Calculated properties

At the r²SCAN+rVV10 level, Tl2HgReCl8 (No. 2) shows a net magnetization of 0.00 μB per atom.